{"formula": "rhombohedral GaIn3N5Sc", "sg": "R3m", "xc": "HSE06 hybrid DFT", "unit cell dimension a [Å]": 3.443, "c-axis length [Å]": 42.14, "mass per unit volume [g/cm^3]": 6.094, "avg. NN distance r_NN [Å]": 2.071, "minimum atomic pair distance r_min [Å]": 1.927}
{"formula": "CoFe6", "case": "(11-20) surface slab, thickness ≈ 10 Å, indexed as {321} in the underlying cubic cell, Mn substituted for the outermost Fe", "xc": "HSE12s", "net magnetic moment μ [Bohr magnetons per atom]": 2.98}
{"formula": "Co3B", "sg": "Pnma", "case": "(100) surface, 12.7 Å film", "xc": "HSE06 hybrid DFT", "remark": "doubtful: the cells may be in different spin or electronic states, so their differences needn't come from the stated change", "vacuum work function [eV]": 4.37}
{"formula": "monoclinic As4Ga2Sr3", "sg": "C2/c", "case": "neutral Ga self-interstitial (Ga_i), 36-atom cell, μ_i = μ_i(pure element)", "xc": "DFT (PBEsol)", "ΔE_f [eV]": 1.50}
{"formula": "Mo3Ir", "sg": "Pm-3n", "case": "Rh substituting for Ir, 1 in 8", "xc": "r2SCAN meta-GGA", "mean density of states in a window of roughly ±0.4 eV centred on E_F [states/eV per atom]": 1.061}
{"formula": "tetragonal Al5Co4Ir", "sg": "P4/mmm", "case": "(110) surface plane, film thickness 4.1 Å", "xc": "HSE06 hybrid DFT", "vacuum work function [eV]": 4.70}
{"formula": "CrRu2", "sg": "C2/m", "case": "(100) surface, 9.3 Å film", "xc": "HSEsol", "vacuum work function [eV]": 4.44}
{"formula": "Mg3Y3IrCuZn", "sg": "P3", "case": "neutral C interstitial, 27-atom cell", "xc": "HSE06 hybrid DFT", "mean density of states in a window of roughly ±0.4 eV centred on E_F [states/eV per atom]": 0.575}
{"formula": "monoclinic ordered MoSe1.5Te0.5", "sg": "Pm", "xc": "r²SCAN+D3(BJ)", "unit cell dimension a [Å]": 6.095, "lattice parameter b [Å]": 3.318, "c-axis length [Å]": 6.623}
{"formula": "monoclinic CaP2Pd2", "sg": "P2/m", "case": "neutral B interstitial (B_i), periodic cell with 30 atoms", "xc": "r²SCAN+SOC", "mean density of states in a window of roughly ±0.4 eV centred on E_F [states/eV per atom]": 0.300}
{"formula": "monoclinic Ca3N6YZr2", "sg": "C2/m", "case": "(010) surface plane, film thickness 5.0 Å", "xc": "r2SCAN meta-GGA", "avg. NN distance r_NN [Å]": 2.243, "film thickness (nucleus to nucleus) [Å]": 3.515, "minimum atomic pair distance r_min [Å]": 2.115}
{"formula": "monoclinic Al6As3Ga2N4Sb", "sg": "Cm", "xc": "DFT (PBEsol)", "mass per unit volume [g/cm^3]": 4.448, "avg. NN distance r_NN [Å]": 2.082, "unit cell dimension a [Å]": 12.49, "lattice parameter b [Å]": 7.638, "c-axis length [Å]": 6.341, "conventional unit-cell parameter β [deg]": 119.7}